Calculated properties

zinc-blende CdTe, O at the Te position / DD-RSH-CAM / d_min(O–Cd), q = 0 2.29 angstrom / off-centre displacement of the O atom at charge 0 0.01 angstrom / d_min(O–Cd), q = -1 2.24 angstrom / off-centre displacement of the O atom at charge -1 0.06 angstrom